Computed values

1. m-hafnium oxide, Sc substitutional on Hf adjacent to an Y substitutional on Hf, charge -1, spin 1/2, about C1 symmetry, nucleus: Hf with 7 O at 2.02 to 2.21 Å, 2.17 Å from the atom with the most spin: HSE06 (remark: this charge is never the stable one; the isotropic part lacks core polarization) Hf-177 isotropic HFCC -17.6 MHz, ¹⁷⁷Hf dipolar HFC A_dip (A∥ = A_iso + 2A_dip) -0.75 MHz